Computed values

r2SCAN ΔSCF on r2SCAN+rVV10 geometries gives an F atom (in C5HF6O2, which has no bond to the surface; bonded to C; one of 6 alike) of reacted hexafluoroacetylacetone (enol) (split into C5HF6O2 (with no bond to the surface) and H (on N)) on GaN(0001) with its top Ga layer fully capped by NH2 and NH3 in a 3:1 ratio (surface coverage 0.95 nm⁻²) (remark: not checked against measurements; the slab has an unscreened polarization field; other products may be lower) a core-level F 1s binding-energy shift relative to F bonded to C in gaseous Hhfac, a mean over 6 such atoms of -2.41 eV, an initial-state part of the F 1s shift (relative to F bonded to C in gaseous Hhfac, a mean over 6 such atoms) of -1.55 eV and a final-state (screening) part of the F 1s shift (relative to F bonded to C in gaseous Hhfac, a mean over 6 such atoms) of -0.86 eV.
PBEsol ΔSCF on r2SCAN+rVV10 geometries gives an F atom (in F3S, which has no bond to the surface; bonded to S; F-S 1.58 Å; one of 2 alike) of reacted SF6 (split into F3S (with no bond to the surface), 2 × F (on In) and F (on P)) on bare InP(110) surface (surface coverage 0.68 nm⁻²) (remark: not checked against measurements; other products may be lower; less sure, as electrons probably drifted into a level that the hole pulls down) a F 1s BE shift (reference: F attached to S in SF6 vapor) of -2.08 eV.
RPBE ΔSCF on r2SCAN+rVV10 geometries gives an F atom (bonded to Al of the surface) of reacted SF4 (split into S (on Al and Ni), 2 × F (on Al and Ni) and 2 × F (on Al)) on bare NiAl(110) surface (surface coverage 1.08 nm⁻²) (remark: not checked against measurements; other products may be lower) a ΔE_B(F 1s) + Φ(adsorbate-free surface), relative to the average over 4 F bonded to S in gaseous SF4 of -5.06 eV.
PBEsol ΔSCF on r2SCAN+rVV10 geometries gives an F atom (in ClF2; bonded to Cl; F-Cl 1.71 Å) of reacted ClF3 (split into ClF2 (on O) and F (on Hf)) on fluorinated monoclinic HfO2(001), with 7.6 bridging F per nm² (coverage 0.95 per nm²) (remark: not checked against measurements; one of several forms of this termination; the surface is metastable, as it has a lower form; other products may be lower) a F 1s CLS relative to gas-phase ClF3 (F bonded to Cl, averaged over 3 atoms) of -2.75 eV.
RPBE ΔSCF on r2SCAN+rVV10 geometries predicts that an F atom (in F5W; bonded to W; F-W 1.87 Å) of the adsorbed product of the step WF6 → WF5* + F* on bare Pt(111) slab (surface coverage 0.94 nm⁻²) (remark: not checked against measurements; the program warned about the relaxation's electronic state; the product may have lower forms; a charge-transfer final state, so the main line may lie higher) has a BE(F 1s) + Φ(adsorbate-free surface) − BE(F 1s, F bonded to W in WF6 gas) of -4.02 eV.
PBEsol ΔSCF on r2SCAN+rVV10 geometries predicts that an F atom (in F4W; bonded to W; accepting an H bond from O; one of 2 alike) of the adsorbed product of the step O-H* + O-WF5* → (O)2WF4* + HF (earlier: WF6 binds at O-H and loses F as HF) on (101) face of alpha-cristobalite SiO2 carrying 4.9 hydroxyls per square nanometre as single silanols (surface coverage 0.61 nm⁻²) (remark: not checked against measurements; the product may have lower forms; less sure, as electrons probably drifted into a level that the hole pulls down) has a F 1s BE shift (reference: F attached to W in WF6 vapor) of -1.52 eV.
all-electron r2SCAN ΔSCF on r2SCAN+rVV10 geometries predicts that an F atom (bonded to Nb; F-Nb 1.84 Å; one of 3 alike) of gaseous niobium pentafluoride (NbF5) (isolated molecule) (remark: its lab check passed, but lacked some of these elements) has a F 1s BE shift (reference: F attached to H in HF vapor) of -1.02 eV.
HSE06 ΔSCF on r2SCAN+rVV10 geometries predicts that an F atom (in C2F3; bonded to C; F-C 1.37 Å; one of 2 alike) of reacted hexafluorobutadiene (split into C2F3 (on N and Si), C2F2 (on N and Si) and F (on Si)) on bare β-Si3N4(0001) (coverage 0.67 per nm²) (remark: not checked against measurements; the surface is metastable, as it has a lower form; other products may be lower; less sure, as electrons probably drifted into a level that the hole pulls down) has a ΔE_B(F 1s) relative to gas-phase C4F6, F bonded to C at 1.31 Å of -2.66 eV.